Computed values

| crystal | symmetry | theory | calculated Eg [eV] |
|---|---|---|---|
| CsAgRuCl6 | #5 | r2SCAN+rVV10 | 0.37 |